{"compound": "NbHg2SbO6", "space_group": "C2", "method": "HSE06", "calculated smallest direct gap [eV]": 3.14, "volumetric mass density [g cm⁻³]": 6.51}
{"compound": "magnesium nickel oxide Mg6NiO8", "space_group": "Fm-3m", "method": "phonons at Γ and the response to a field (r2SCAN+U)", "relative permittivity εr (static, AMSET input)": 8.4, "effective polar phonon frequency in energy units [meV]": 78}
{"compound": "Ba3Ni2Ge2H3F", "space_group": "Imm2", "method": "r²SCAN", "net magnetization [μB per atom]": 0.00}
{"compound": "potassium indium selenide KIn3Se3", "space_group": "Pnnm", "method": "r2SCAN+rVV10", "volumetric mass density [g cm⁻³]": 5.26, "energy above the lowest-energy combination of other phases [meV atom⁻¹]": 2, "cohesive energy [eV/atom]": 3.24}
{"compound": "BiGeAsO6", "space_group": "P312", "method": "r²SCAN", "r2SCAN-calculated ε_inf": 4.67}
{"compound": "Au-Sn compound Au4Sn", "space_group": "R-3m", "method": "r2SCAN+rVV10", "bulk modulus [GPa]": 86}
{"compound": "PbCa2SrSe3S", "space_group": "P4/mmm", "system": "(201) surface plane", "method": "r²SCAN", "surface energy γ [J/m2]": 0.52}
{"compound": "Ca7Si2Bi2", "space_group": "R-3m", "system": "temperature: 300", "method": "r²SCAN", "maximum directional lattice thermal conductivity at room temperature from the Boltzmann transport equation with r2SCAN [W/(m K)]": 1.89, "Tr(κL)/3 of the isotopically pure material at room temperature (BTE, r2SCAN functional) [W/(m K)]": 1.70, "proportion of heat-carrying phonon scattering due to four-phonon interactions in an r2SCAN BTE calculation at room temperature [%]": 5.6, "κ-weighted median phonon MFP (r2SCAN, BTE, 300 K) [nm]": 31.5, "lattice thermal conductivity along the a axis at room temperature from the Boltzmann transport equation with r2SCAN [W/(m K)]": 1.89, "lattice thermal conductivity along the b axis at room temperature (BTE, r2SCAN) [W/(m K)]": 1.89}